First-principles data

Within r²SCAN+rVV10, SeO2 in Pbca is found to have a bulk modulus of 28 GPa.
Within r2SCAN meta-GGA, TiNbC<sub>2</sub> in I4<sub>1</sub>/amd, no. 141 is found to have a volume of 10.7 Å³/atom.